DFT results

We ran HSE on the (110) surface plane of TiVCrMn (P4mm) (4.1 Å slab) and found that its vacuum work function is 4.22 eV.

When the (001) surface plane of Ta$_3$Al (Cmcm) (9.3 Å slab) is calculated with optB88-vdW, the vacuum work function is 5.05 eV.